wurtzite CdTe [P63mc], (11-20) surface, 4.6 Å film / HSE06 / E_vac − E_VBM: 6.03 eV [measured: CdTe (F-43m): ionisation energy = 5.8 eV]